First-principles data

Compound & System & Method & Remark & Result \\
\hline
interstitial O in amorphous InGaZnO4 (cooling rate of 270 × 10¹² K/s) & at a site where it rests at charge 0 as a peroxide ion, with O bonded to Ga at 2.10 Å, In at 2.19 Å, Ga at 2.28 Å, and O bonded to In at 2.22 Å, In at 2.24 Å, Fermi level at the conduction band minimum, against ½O2 & DD-PBE0 & a learned potential made the glass; not checked against measurements, and a related check on crystals missed; one site in one model & formation energy (charge 0) 0.99 eV \\
Nb-doped 2H-MoSe2 (P63/mmc) with 3.12% of Mo sites substituted (5.0×10²⁰ cm⁻³) & bulk layered solid, periodic dopant array in the neutral charge state, lattice constrained to that of the undoped solid (r2SCAN+rVV10) & r2SCAN on r2SCAN+rVV10 geometries & not checked against measurements & change from spin-orbit coupling in the Fermi level's depth in the band (undoped host with as many holes in rigid bands) 0.002 eV \\